With DFT (PBEsol), we obtain for diffusion of F along the Σ9 (114)[1-10] symmetric tilt grain boundary of fcc Ir (remark: the same calculation in r2SCAN missed its lab check) a relative energy of substitutional F, referenced to the most stable F state there of 0.00 eV, an excess energy of the F_Ir–V_Ir defect complex over the most favorable F state there of 0.75 eV and a ΔE(F_i) relative to the most stable F state there of 0.57 eV.